{"compound": "Zn6SeS2Te3", "space_group": "P31m", "method": "vdW-DF-cx", "remark": "doubtful: it includes the strain energy of another functional's geometry", "formation enthalpy [eV per atom]": -0.51}